First-principles data

- PdIrSr4(001) (space group C2/c, no. 15), 9.6 Å slab: MS-B86bl WF 2.4 eV
- GaIn3Te2Se2 (space group Cm, no. 8): HSE06+D3 unit-cell edge length a 7.113 Å, cell length b 4.110 Å, unit-cell parameter c 17.58 Å, ρ 5.394 g/cm^3, average nearest-neighbor distance ⟨d_NN⟩ 2.697 Å, mean bond length at the In site for 4-fold coordination 2.743 Å
- MoTa2N3(10-11) (space group P-62m, no. 189), 9.7 Å slab: HSE06 N(E) within ~0.2 eV of E_F 0.236 states/eV per atom
- WAlN2 (space group P3m1): MS-PBEl N(E) within ~0.2 eV of E_F 0.241 states/eV per atom
- WNb2Si2(100) (space group P4/mbm, no. 127), 9.8 Å slab: r²SCAN+SOC N(E) within ~0.2 eV of E_F 0.508 states/eV per atom
- SnNi3(10-10) (space group P6_3/mmc, no. 194), 9.1 Å slab: r²SCAN average nearest-neighbor distance ⟨d_NN⟩ 2.481 Å, slab thickness between the outermost nuclei 7.641 Å, shortest interatomic distance 2.382 Å
- Zr8Sc(10-10) (space group P6/mmm, no. 191), 22.3 Å slab: LDA (remark: doubtful: it includes the strain energy of another functional's geometry) surface energy σ 2.1 J m-2
- Al4In2N3P3 (space group Cm, no. 8), Se_P defect (next to 2 Al and 2 In), 16.7% Se doping: HSE06 N(E) within ~0.4 eV of E_F 0.110 states/eV per atom
- Mn2LuGe2(100) (space group I4/mmm, no. 139), 5.8 Å slab: PBEsol computed energy band gap 0.0 eV
- CrN2 (space group P6_3/mmc, no. 194), Nb_Cr defect, substituted fraction x = 1/18: HSE06 substitution energy E_sub -0.4 eV
- KCsO2 (space group C2/c, no. 15), V_K (q = 0) defect, 32 atoms/cell: PBEsol (remark: doubtful: the cell's symmetry or starting geometry may have kept it from a lower structure) largest single-site spin moment (m_max) 0.153 μ_B
- CrNaK2H6 (space group Fm-3m, no. 225), Cr_i (q = 0) defect, 30 atoms/cell: TASK (remark: doubtful: the cell, or its vacuum, may be too small for this result) net spin magnetisation per cell 14.99 μ_B
- Cs2NiCl5 (space group I4mm): r²SCAN50 V/N 33 A^3/atom
- Ga2Ba3Si4 (space group C2/m, no. 12), Cu_Ga defect, substituted fraction x = 1/6: r²SCAN N(E) within ~0.4 eV of E_F 0.388 states/eV per atom
- Pb4S3Se (space group R-3m), neutral Pb vacancy (next to 6 S), 32-atom cell, from the pure elements: r²SCAN formation energy E_f 2.6 eV
- Ag5Pt2(100) (space group C2/m, no. 12), 8.9 Å slab: r²SCAN surface energy σ 1.6 J m-2
- NiPdPt2Fe6 (space group P4mm, no. 99): BLYP E_f -0.1 eV atom⁻¹
- K2Sb2SeTe3 (space group P1, no. 1), V_Sb (q = 0) defect (site 1 of 2), 32-site supercell, all Δμ = 0 relative to the elemental phases: HSE06 (remark: doubtful: it includes the strain energy of another functional's geometry) formation energy E_f 1.9 eV
- Ti3Ge(100) (space group Cmcm, no. 63), 9.0 Å slab: r²SCAN surface energy σ 2.4 J m-2
- Ga5InP4As2 (space group Cm, no. 8): HSE06 computed largest gap near E_F 1.704 eV, computed HOMO-LUMO gap 1.704 eV
- Li2Mg2BiAs (space group P-4m2): PBEsol ρ 4.288 g/cm^3, average nearest-neighbor distance ⟨d_NN⟩ 2.749 Å, mean bond length at the As site for 8-fold coordination 2.738 Å, mean bond length at the Bi site for 8-fold coordination 2.851 Å
- Pd3AuP8 (space group R-3), S substituting for P (next to 1 P and 3 Pd), 12.5% S: HSEsol+SOC N(E) within ~0.4 eV of E_F 0.299 states/eV per atom
- CsCl-type CoTi, Bi_Ti defect, substituted fraction x = 1/16: PBEsol N(E) within ~0.4 eV of E_F 1.130 states/eV per atom, electron spin polarization in an energy window around E_F 6.52 %, net spin magnetisation per cell 11.19 μ_B, largest single-site spin moment (m_max) 0.856 μ_B
- Cs2SiF6 (space group Fm-3m, no. 225), Ga_Si defect, substituted fraction x = 1/4: MACE-MPA-0 (machine-learned potential) substitution energy E_sub 4.3 eV